compound & space group & case & theory & remark & migration barrier for 3D diffusion without ZPE correction [eV] & energy barrier to diffusion in 3D with zero-point vibrational energy from r2SCAN [eV] \\
\hline
CuAl2 & I4/mcm & I migration by the interstitial mechanism, on the way I takes a site of Al and pushes that atom out & RPBE on rescaled r2SCAN geometries & not checked against measurements; the small cell strains the interstitial, raising its energy; the small cell strains the saddle, raising its energy; the whole cell distorts at a saddle, so it may depend much on the cell's size & 1.21 & 1.20 \\
TiSi$_{2}$ (titanium disilicide) & Fddd & F$_\text{i}$ diffusion & r2SCAN+rVV10 on rescaled r2SCAN geometries & not checked against measurements & 0.58 & 0.58 \\